{"formula": "YAg3Zn2", "sg": "P6_3/mmc", "xc": "r2SCAN", "(ρλ)_max (worst transport axis) [×10⁻¹⁶ Ω m²]": 11.9}